Computed values

Calculations on NiGaP in F$\bar{4}$3m with LDA yield an elastic constant C$_{44}$ of 49.11 GPa, a ν$_H$ of 0.382, a longitudinal acoustic velocity (polycrystalline average) of 5.602 km/s, a transverse sound velocity v$_t$ of the polycrystalline aggregate of 2.449 km/s and a Debye temperature from elastic wave velocities of 345.7 K. With HISS, we obtain for CaMnF$_6$ in R$\bar{3}$ (+1% biaxial strain in the (0001) plane) a lowest Γ-point phonon frequency excluding acoustic modes (imaginary reported as negative) of 43.68 cm⁻¹. Calculations on SrCu$_2$O$_2$ in I4$_1$/amd (+1% uniaxial strain along [001]) with PBEsol yield a static dielectric constant of 14.3. Calculations on CaBiO$_2$I in I4mm with SOGGA11 yield a lowest Γ-point phonon frequency excluding acoustic modes (imaginary reported as negative) of 44.70 cm⁻¹. With PBEsol, we obtain for Nb$_4$Ni$_4$Si$_3$Ge in I4mm an E$_f$ of -0.70 eV per atom. Calculations on Ba$_2$HgTe$_2$F$_2$ in P$\bar{4}$m2 with SevenNet-0 (machine-learned potential) (remark: without LO-TO splitting) yield a maximum zone-center phonon frequency (no LO-TO splitting) of 226 cm⁻¹. Calculations on TaW$_2$Ru in F$\bar{4}$3m with PBEsol yield a theoretical density of 17.31 g cm⁻³, a mean nearest-neighbor separation of 2.725 angstrom, an a-axis lattice constant of 6.294 angstrom and a mean distance between the ruthenium site and the 8 closest atoms of 2.725 angstrom. With PET-OMat-S (machine-learned potential), we obtain for WGe$_5$C$_6$ in C222 a lowest Γ-point phonon frequency excluding acoustic modes (imaginary reported as negative) of 135.6 cm⁻¹.